Ba4ZnCdAs2Sb2 (Cm) by PET-OMat-S (machine-learned potential) => volume 35 Å^3/atom
CoAgCu2 (R3m) by EAM (force field) => volume 13 Å^3/atom